Computed values

Crystal & Space group & System & Method & Remark & Result \\
\hline
M-phase (P21/c) Hf$_{0.5}$Zr$_{0.5}$O$_2$ (001) film with 6 layers of metal ions and vacuum on both sides & - & Hf and Zr in alternate planes, at -1.5% biaxial strain, bare & r²SCAN+rVV10 & not checked against measurements & layer-averaged bond length for cation layer 1 (layer 1 at the face with the higher vacuum level) 2.050 Å; layer-averaged bond length for cation layer 2 (layer 1 at the face with the higher vacuum level) 2.110 Å; layer-averaged bond length for cation layer 3 (layer 1 at the face with the higher vacuum level) 2.116 Å; layer-averaged bond length for cation layer 4 (layer 1 at the face with the higher vacuum level) 2.116 Å; layer-averaged bond length for cation layer 5 (layer 1 at the face with the higher vacuum level) 2.108 Å; layer-averaged bond length for cation layer 6 (layer 1 at the face with the higher vacuum level) 2.051 Å \\
first transition state in the aqueous cleavage of the Si-Si bond of SiF-Si under the dimer of a nine-atom cage cut from Si(100) and capped with H (a cluster model of silicon) by HF & - & 3 further explicit waters, etchant at 1 mol/L, associative path; at this point: Si-F forms and H transfer & B3LYP-D4/C-PCM & - & Si(central)–Si(leaving) bond length 2.351 Å; magnitude of the imaginary frequency ν‡ 131 cm-1; Si···F distance for the bond being formed 2.125 Å; angle θ between the incipient bond and the bond to the leaving group (LG) 83 deg \\
Al$_3$Ti & I4/mmm & nickel substituting for aluminum ($\mathrm{Ni_{Al}}$), the 4d Al site, D022 structure & r2SCAN & not checked against measurements & formation energy above that of the most favorable Ni site, at the Al-rich extreme where the formation energy of a native defect falls to zero 1.57 eV; formation energy above that of the most favorable Ni site, at the Ti-rich extreme where the formation energy of a native defect falls to zero 0.00 eV; ΔE$_f$ relative to the most stable Ni site (midpoint chemical potentials) 0.25 eV \\
TaSi2 & P6222 & Ni on Si's site & PBEsol on r²SCAN geometries & not checked against measurements & heat of solution of nickel (references: bulk Ni and bulk Si) 0.57 eV \\
gaseous c-C2H4O & - & name: ethylene oxide & ωB97M-V//ωB97X-D3(BJ) & - & cation relaxation energy (E$_{relaxed}$ − E$_{neutral}$ geometry) -0.12 eV \\
Si(CH3)3Cl(ads) on clean Pt(111) & - & coverage 0.94 per nm², intact & r²SCAN+rVV10 & at best metastable, as a reacted form is lower in r2SCAN+rVV10 & shortest interfacial Cl-Pt bond, adsorbate Cl to substrate Pt 2.60 Å; maximum adsorption-induced Si–Cl bond length change 0.054 Å \\
RuCp2 adsorbed on Ru(0001), with a full layer of H in fcc hollows & - & coverage 0.99 per nm², intact & vdW-DF2 & not checked against measurements & ΔE$_{ads}$ (negative means binding) -0.52 eV \\
gaseous Mo(OEt)6 & - & - & PBE0-D3(BJ) & - & shortest Mo–O bond distance between the central atom and a ligand 1.888 Å; maximum centre–ligand Mo–O bond distance 1.899 Å; IAO partial charge of the central Mo atom 1.89 e; net Bader charge on the Mo center 2.90 e \\
amorphous SiBCN containing 8 atomic percent hydrogen (modeled as Si$_{28}$B$_{24}$N$_{54}$C$_8$H$_{10}$) & - & one H2 molecule, at one cell's lowest site, centred 3.01 Å from the nearest atom of the undisturbed glass, closest contact H to N 2.64 Å & r²SCAN+rVV10 & not checked against measurements; the glass is a bond-switching model; for the intact gas, which may also react with the glass & binding energy of the dissolved species in the host (free gas as zero, negative if bound) -0.19 eV; zero-point correction to the dissolution energy 0.07 eV \\
GaN & - & fluorine–oxygen complex ($\mathrm{F_{N}}$–$\mathrm{O_{N}}$), charge +1, atom: O with 4 Ga at 1.95 to 2.11 Å, part of the defect & r2SCAN & - & O Bader charge q (ground state) -1.32 e \\
ferroelectric LiTaO$_3$ & R3c & interstitial sodium atom ($\mathrm{Na_{i}}$) & r2SCAN & the guest may have taken a host atom's site & Bader charge of the Na atom in charge state +1 0.87 e \\
bare W(110) & - & (cyclopentadienyl)tris(dimethylamido)hafnium adsorbed on a full inhibitor layer of hexanethiol (bound by HexSH → C6H13S* + ½ H2; 6.1 per nm²), less one molecule per cell,, 1.48 nm² cell & optB88-vdW//r²SCAN+rVV10 & not checked against measurements; the reference layer relaxed to a lower form & molecular adsorption energy (negative if bound) -1.04 eV \\
single Sn atom on free-standing monolayer 1H-MoS$_2$ with one S of the top layer substituted by O & - & - & RPBE on r²SCAN+rVV10 geometries & the same calculation in r2SCAN+rVV10 missed its lab check & −ΔE$_{ads}$ at the most stable site, relative to the free atom 0.62 eV; transition-state energy relative to the isolated atom, for passage through the sheet 5.35 eV; relative energy of the deepest site (zero: adatom on pristine sheet) 0.02 eV; transition-state energy for passing through the sheet, relative to an adatom on the pristine sheet 5.99 eV \\
amorphous InGaZnO$_4$ & - & O atom (bonded to 1 In, 1 Ga and 1 Zn; 1.87 Å from the defect) at interstitial H (charge -1; as a hydroxyl; nearest metals Ga at 2.4 Å, In at 2.6 Å, Ga at 2.7 Å, Zn at 2.8 Å and In at 3.3 Å) & LAK on r²SCAN geometries & such values missed their lab check; a learned potential made the glass; it may ionize in a larger cell; metals trap two of the electrons, and in HSE06 such forms are almost never as stable as charge +1 & electric quadrupole coupling constant C_Q of the O-17 nucleus 3.63 MHz \\
dried non-crystalline SiO$_2$ featuring exposed, strained Si sites and free OH groups at an areal density of 1.4 nm⁻² & - & reaction [C4H9S]* + Hf(NMe2)4 → NMe2* + [C4H9S]Hf(NMe2)3 (Hf(NMe2)4 = tetrakis(dimethylamido)hafnium) at a full inhibitor layer of butanethiol (bound by BuSH → C4H9S* + H*; 0.7 per nm²), 1.45 nm² cell & ωB97M-V//r²SCAN+rVV10 & not checked against measurements; one patch of a glass that a learned potential made; the slab has a lower form & adsorbed-product state energy with respect to the isolated reactants -1.21 eV \\
dissociation of CH$_2$I⁻ into CH$_2$⁻ and I in the gas phase & - & - & ωB97M-V//ωB97X-D3(BJ) & not checked against measurements & fragmentation energy at 0 K 3.21 eV \\
gaseous InF2 & - & name: indium difluoride & ωB97M-V without VV10//ωB97X-D3(BJ) & not checked against measurements & isotropic static electronic polarizability 5.63 Å^3 \\
Ge & Fd-3m & in shear on (110) along [001], other stresses relaxed & r2SCAN & - & shortest interatomic distance d(Ge–Ge) at the highest stress for pairs that were neighbours before straining 2.42 Å; d$_{max}$(Ge–Ge) at peak stress over the neighbour pairs of the undeformed lattice 2.72 Å \\
4H-SiC & P6$_3$mc & interstitial boron atom ($\mathrm{B_{i}}$), net spin 1 μB at charge +2 and 0 μB at charge +1 & DD-r²SCAN & such values missed their lab check & E(q = +2, R$_{eq}$ of q = +1) − E(q = +2, R$_{eq}$ of q = +2) 0.64 eV; S$_{HR}$ in charge state +2, from the geometry of charge state +1 9.7; effective harmonic phonon energy of the q = +2 potential energy curve in the +2/+1 configuration coordinate diagram 62 meV; E(q = +1, R$_{eq}$ of q = +2) − E(q = +1, R$_{eq}$ of q = +1) 0.52 eV; S$_{HR}$ in charge state +1, from the geometry of charge state +2 7.1; effective harmonic phonon energy of the q = +1 potential energy curve in the +2/+1 configuration coordinate diagram 67 meV \\
tin on the indium site with added hydrogen near the interface of a-HfO$_2$ on a-In$_3$GaZn$_2$O$_8$ & - & 6.6 Å into the amorphous In3GaZn2O8 from interface 1 & r2SCAN & one site in one model; not checked against measurements & binding energy of H relative to a free H atom (positive if bound), Fermi level at the VBM of amorphous In$_3$GaZn$_2$O$_8$ 4.29 eV; detachment energy of hydrogen as a free atom when the Fermi level lies at midgap of amorphous In$_3$GaZn$_2$O$_8$ 3.70 eV; binding energy with respect to atomic H (positive = exothermic binding) at E$_F$ = E$_C$ of amorphous In$_3$GaZn$_2$O$_8$ 3.11 eV \\
aqueous species Cr(C$_3$H$_4$N$_2$)(OH)(H$_2$O)$_4$²⁺ & - & octahedral, quartet, ligand bound by 1 ring N, protonated at ring N; ligand, in any protonation state: pyrazole & ωB97M-V/SMD//B3LYP-D4 with no outer waters & - & highest occupied orbital eigenvalue ε$_H$ -9.971 eV; LUMO energy level (E$_{LUMO}$, potentially a diffuse state) 0.230 eV; ΔE$_{solv}$ (continuum model) -871.3 kJ mol⁻¹; dipole moment (origin at the center of mass) 9.88 D \\
C2H4 adsorbed on bare Rh(111) & - & coverage 1.01 per nm², intact & vdW-DF2 & - & shortest interfacial C-Rh bond, adsorbate C to substrate Rh 2.26 Å \\
gaseous PCl2(OiPr)⁻ & - & doublet, anion of: dichloro(isopropoxy)phosphine & ωB97X-D3(BJ) & - & E$_{ZPE}$ 2.749 eV \\
the gas-phase dissociative electron attachment e⁻ + LaCl2Br → LaClBr⁻ + Cl & - & - & ωB97M-V//ωB97X-D3(BJ) & not checked against measurements & thermochemical reaction threshold ΔE(0 K) 4.07 eV \\
polar orthorhombic (Pca21) HfO2 with Sr on 3.12% of the cation sites and compensating vacancies on 1.56% of the O sites & - & (111) film at -2% biaxial strain, one quasi-random Hf31SrO63 cell & r2SCAN & not checked against measurements & mean static dielectric constant at fixed strain 20.7; static dielectric constant normal to the film at fixed strain 22.6; tr(ε$_∞$)/3 4.67; static dielectric constant for E ∥ a (long axis), clamped cell 18.5; clamped static relative permittivity along b 21.6; static dielectric constant along the polar c axis at fixed strain 22.0 \\
the gas-phase dissociative electron attachment e⁻ + RuO2Br2 → RuO2Br + Br⁻ & - & - & r²SCAN-D4//ωB97X-D3(BJ) & not checked against measurements & thermochemical reaction threshold ΔE(0 K) -1.19 eV \\
yttrium-doped wurtzite AlN (16.7% of cation sites) with dopants filling consecutive basal planes in turn & - & stress-free, Al40Y8N48 cell, lowest unconstrained path found for polarization reversal in 48 formula units & LDA & not checked against measurements & barrier height for polarization switching 54.4 meV per formula unit \\
amorphous InGaZnO_x (In/Ga/Zn molar ratio 3/1/2) & - & In atom (with a share of the trapped electrons; neighbours O at 2.13, 2.16, 2.23 and 2.34 Å; nearest metal Ga at 2.55 Å; 1.88 Å from the defect) at an O vacancy (charge 0; the missing O was bonded to 1 In, 1 Ga and 2 Zn; nearest metals Ga at 1.7 Å, In at 1.9 Å, Zn at 2.4 Å, Zn at 2.9 Å and Zn at 2.9 Å) & r²SCAN ΔSCF & not checked against measurements; a learned potential made the glass; includes a lasting rearrangement of the glass & ΔBE(In 3d) relative to the In mean in the defect-free film 0.03 eV \\
alpha-Al$_2$O$_3$ & - & carbon–vacancy complex ($\mathrm{C_{Al}}$–$\mathrm{V_{Al}}$), charge -1, spin 1/2, about C1 symmetry, nucleus: Al with 6 O at 1.83 to 1.98 Å, 1.93 Å from the atom with the most spin & DD-PBE0 on HSE06 geometries & the isotropic part lacks core polarization & isotropic component of the aluminum-27 hyperfine interaction -18.0 MHz; ²⁷Al anisotropic hyperfine constant b (A∥ = a + 2b) 1.47 MHz \\
ilmenite phase of BaTiO$_3$ & - & stress-free & HSE06 on r²SCAN+rVV10 geometries & not checked against measurements; the ilmenite-type cell's phonons weren't tested & excess energy over the perovskite form 615.4 meV per formula unit \\
Rh_3 cluster on the clean m-HfO$_2$($\bar{1}$11) surface & - & unreacted with the surface & r²SCAN+rVV10 & this method missed its lab check & energy of the heaped or upright form less the flat-lying form 0.37 eV \\
TiC & Fm-3m & randomly placed Si atoms on Ti sites, 12.0 per 100 lattice sites, or 24% of the Ti sites & r²SCAN on PBEsol geometries & - & g(E$_F$), electronic density of states per atom at the Fermi level 0.14 states/(eV atom) \\